Computed values

The etch step (*Si)2(*SiH)SiH + CF2(g) → (*Si)(*SiH)SiH-CF2-*Si (CF2 inserting into the Si-Si back bond) on Si(100)-(2×1), with one H on each dimer atom (1.18 nm² cell) was studied in transition-state theory on ωB97M-V//r2SCAN+rVV10 with a CCSD(T) cluster correction (remark: r2SCAN+rVV10 missed its lab check on barriers), where its log10 of the rate of crossing the barrier in s⁻¹ (from the gas at 1 Torr, per free site, 25 °C) equals -8.5, its log10 of the rate of crossing the barrier in s⁻¹ (from the gas at 1 Torr, per free site, 250 °C) equals -4.4, its log10 of the rate of crossing the barrier in s⁻¹ (from the gas at 1 Torr, per free site, 600 °C) equals -2.1, its log10 of the rate constant of crossing the barrier in s⁻¹ (from the adsorbed state, 25 °C) equals -1.2 and its log10 of the rate constant of crossing the barrier in s⁻¹ (from the adsorbed state, 250 °C) equals 3.8.
The etch step (*O)2ZrF2 + HCl(g) → (*O)ZrClF2···*OH (HCl adding across the Zr-O back bond; once the site has reacted with 1 HF; Zr in place of the reacting Si atom; the site also has a dative bond to *OH) on α-cristobalite SiO2 cut along the (101) plane and hydroxylated to 4.9 Q³ Si–OH groups per nm² (1.63 nm² surface cell) was studied in transition-state theory on RPBE//r2SCAN+rVV10 (remark: r2SCAN+rVV10 missed its lab check on barriers), where its log10 of the rate of crossing the barrier in s⁻¹ (from the gas at 1 Torr, per free site, 250 °C) equals 0.1 and its log10 of the rate of crossing the barrier in s⁻¹ (from the gas at 1 Torr, per free site, 600 °C) equals 1.2.